{"compound": "ordered Ba0.5Sr0.5TiO3", "space_group": "P4/mmm", "system": "+1.2% [100] uniaxial strain", "method": "RPBE", "average electron effective mass [m₀]": 0.60}
{"compound": "Ga2SiO5", "space_group": "Pnnm", "system": "-0.5% equibiaxial strain in (010)", "method": "PBE", "average electron effective mass [m₀]": 0.35}
{"compound": "Zn3Ga2O6", "space_group": "R3m", "system": "under +4.5% shear between [11-20] and [1-100]", "method": "LDA", "average electron effective mass [m₀]": 0.16}
{"compound": "Mo3WS8", "space_group": "Imm2", "system": "+0.75% uniaxial strain along [001]", "method": "PBE+D3(BJ)", "remark": "doubtful", "average electron effective mass [m₀]": 0.58}
{"compound": "ordered In0.5Al0.5P0.5As0.5", "space_group": "Pmm2", "method": "MS2", "average electron effective mass [m₀]": 0.30}
{"compound": "RbInH4", "space_group": "I-4m2", "method": "PBEsol", "average electron effective mass [m₀]": 0.39}
{"compound": "ordered Hf0.5Zr0.5O2", "space_group": "R-3m", "system": "at 4.5 GPa", "method": "AM05", "average electron effective mass [m₀]": 0.81}
{"compound": "Ca3BeF8", "space_group": "Cmmm", "method": "PBE", "average electron effective mass [m₀]": 0.64}
{"compound": "CsNbWO6", "space_group": "Imma", "method": "PBE", "average electron effective mass [m₀]": 0.75}
{"compound": "Ba2CaTi3O9", "space_group": "Cmmm", "system": "+3.6% shear strain between [001] and [100]", "method": "AM05", "remark": "doubtful: the result may have an error that comes from the set-up or the analysis", "average electron effective mass [m₀]": 0.54}
{"compound": "BiSbTe3", "system": "sheet", "method": "PBEsol", "average electron effective mass [m₀]": 0.09}
{"compound": "Si3GeN4SeO", "space_group": "P1", "method": "PBE", "remark": "doubtful", "average electron effective mass [m₀]": 0.72}
{"compound": "SrScGeH", "space_group": "P3m1", "system": "on the lattice of SrAlGeH", "method": "PBEsol", "average electron effective mass [m₀]": 0.90}
{"compound": "Al2O3", "space_group": "R3m", "system": "+1.2% [0001] uniaxial strain", "method": "GLLB-SC", "average electron effective mass [m₀]": 0.41}
{"compound": "ordered Mg2Ge0.5Si0.5O4", "space_group": "F-43m", "method": "PBE", "average electron effective mass [m₀]": 0.34}
{"compound": "NaAs", "space_group": "P212121", "method": "TPSS", "average electron effective mass [m₀]": 0.31}